[HISS] Pd3Co2AgIn2 (space group R3m): net magnetization = 0.7 μB/atom
[HSE06+BSE] Mg2HgBeTe4 (space group P3m1): median energy of optical transitions = 4.450 eV
[MACE-MPA-0 (machine-learned potential)] ZrAu5Ag2 (space group I4/mmm): arithmetic mean of the Voigt and Reuss shear moduli = 23.89 GPa, Hill Young's modulus E_H = 66.76 GPa, single-crystal elastic constant C11 = 129.6 GPa, single-crystal elastic constant C12 = 84.60 GPa, single-crystal elastic constant C13 = 106.6 GPa, single-crystal elastic constant C33 = 134.5 GPa
[vdW-DF-cx] ordered Cd0.6Zn0.4Se0.6Te0.4 (space group Cm), -2.25% uniaxial strain parallel to [100]: calculated smallest valence-to-conduction band gap at the same k-point = 0.551 eV
[r2SCAN+SOC] Ti3Au3Zn3Al2Ga (space group P-1), P-1 order with 44% unlike pairs (remark: doubtful: it includes the strain energy of another functional's geometry): energy measured from that of the P-1 ordering with an unlike-pair fraction of 67% = -1.904 meV/atom
[LDA] In2NP (space group P3m1), P3m1 order with 38% unlike pairs (remark: doubtful: it includes the strain energy of another functional's geometry): enthalpy of formation = -0.1 eV atom⁻¹
[rev-vdW-DF2] NbSe2 (space group P6_3mc), [11-20] axis strained by +1%, remaining dimensions unchanged: average DOS within approximately ±0.4 eV of the Fermi level = 0.748 states/eV per atom, strain energy = 0.841 meV/atom, σ (uniaxial, tension positive) = 1.388 GPa
[PET-OMat-S (machine-learned potential)] L21 TiFe2Ge: atomic volume = 12 Å³/atom
[r2SCAN] Ti4NiAl5 (space group P4/mmm): average DOS within approximately ±0.2 eV of the Fermi level = 0.656 states/eV per atom
[SCAN] ZrTi2Mo (space group P4/mmm): enthalpy of formation = 0.0 eV atom⁻¹
[rVV10] YBr3 (space group R-3): single-crystal elastic constant C13 = 5.73 GPa, single-crystal elastic constant C33 = 23.15 GPa, single-crystal elastic constant C44 = 5.59 GPa, Voigt-Reuss-Hill Poisson ratio ν_VRH = 0.288
[PET-OMat-S+D3(BJ) (machine-learned potential)] ZrTi2Pt3Si3 (space group P3m1): wavenumber of the lowest-lying optical phonon at the Brillouin zone centre (negative if imaginary) = 72.80 cm-1
[r2SCAN] HfInS2 (space group R-3m): atomic volume = 25 Å³/atom
[PBEsol] Fe7Ni3 (space group C2/m), -1% uniaxial strain parallel to [001]: net magnetization = 1.7 μB/atom; vs lab value: unstrained Fe0.7Ni0.3 (alloy): saturation moment per atom 2.272 μB (2 K, mean moment, mainly bcc with minor fcc before annealing)
[r2SCAN+D3(BJ)] C12Cl8AuN5O3 (space group C2) (remark: doubtful): conduction-band effective mass = 5.91 m₀
[PET-OMAD-S (machine-learned potential)] Sc3CP (space group Cmcm): arithmetic mean of the Voigt and Reuss shear moduli = 76.26 GPa, Hill Young's modulus E_H = 184.5 GPa, Voigt-Reuss-Hill Poisson ratio ν_VRH = 0.210, longitudinal wave velocity of the polycrystalline aggregate = 7.517 km s⁻¹, S-wave velocity of the polycrystalline material = 4.557 km s⁻¹, Debye temperature from elastic constants = 594.0 K
[HSE06+D3] C3IN (space group P2_1/m): mass density = 2.542 g/cm³, average nearest-neighbour interatomic distance = 1.343 angstrom, a-axis lattice constant = 5.550 angstrom, b lattice parameter = 6.836 angstrom, c = 6.108 angstrom, β (conventional cell) = 93.87 degrees
[PBEsol] ordered Ba0.5Sr0.5Bi2O6 (space group C2/m), -1.6% isotropic strain within the (001) plane: conduction-band effective mass = 0.40 m₀
[HSE06] CuIr7 (space group Fm-3m), -2% isotropic strain within the (001) plane: atomic volume = 14 Å³/atom
[PBEsol] ZrPdSi (space group Pnma): arithmetic mean of the Voigt and Reuss shear moduli = 99.68 GPa, Hill Young's modulus E_H = 251.7 GPa, Voigt-Reuss-Hill Poisson ratio ν_VRH = 0.263, longitudinal wave velocity of the polycrystalline aggregate = 6.313 km s⁻¹, S-wave velocity of the polycrystalline material = 3.582 km s⁻¹, Debye temperature from elastic constants = 469.7 K
[PBEsol] CoRuNi2Cu8 (space group I4/mmm): enthalpy of formation = 0.1 eV atom⁻¹
[HSE06] LuAgMo2O8 (space group P-3m1), under 10 GPa pressure (remark: doubtful): hole effective mass (harmonic mean over directions) = 5.060 m₀
[MACE-MPA-0 (machine-learned potential)] AgRu7 (space group Fm-3m): wavenumber of the lowest-lying optical phonon at the Brillouin zone centre (negative if imaginary) = -32.46 cm-1
[r2SCAN+rVV10] Pt4TiSSe9 (space group P3m1): single-crystal elastic constant C44 = 18.76 GPa, Voigt-Reuss-Hill Poisson ratio ν_VRH = 0.241
[LDA] Ta6FeP2 (space group P-62m): average DOS within approximately ±0.2 eV of the Fermi level = 0.715 states/eV per atom
[PET-OMat-S (machine-learned potential)] AgZr3C2 (space group P6_3/mmc): single-crystal elastic constant C44 = 44.13 GPa, Voigt-Reuss-Hill Poisson ratio ν_VRH = 0.288, longitudinal wave velocity of the polycrystalline aggregate = 5.539 km s⁻¹, S-wave velocity of the polycrystalline material = 3.023 km s⁻¹, Debye temperature from elastic constants = 398.6 K
[SevenNet-0 (machine-learned potential)] Mo2Cr3 (space group I4/mmm) (remark: without LO-TO splitting): highest phonon wavenumber at q = 0 (without LO–TO splitting) = 237 cm-1
[PBEsol] ordered Ba0.5Sr0.5AlF5 (space group C2): atomic volume = 16 Å³/atom
[PBEsol] MgSnN2O8 (space group C2/m) (remark: doubtful): hole effective mass (harmonic mean over directions) = 1.872 m₀
[PBEsol] V4FeAl2O (space group P-3m1): atomic volume = 12 Å³/atom
[PBEsol] Au4AgCuAl2 (space group R-3m), +6.75% shear strain between [11-20] and [1-100]: average DOS within approximately ±0.2 eV of the Fermi level = 0.259 states/eV per atom, strain energy = 9.875 meV/atom, tangential stress = 2.822 GPa
[PBEsol+DMFT] Rh4Ni2Pd3 (space group Immm): maximum long-time d-shell magnetic moment in the paramagnetic phase = 0.393 Bohr magnetons, largest instantaneous d-shell moment m_inst = 1.302 Bohr magnetons, mass enhancement m*/m = 1.579